First-principles data

compound	space group	functional	theoretical band gap [eV]
Cd2MgZn3O6	#8	GW (G₀W₀@r2SCAN)	1.86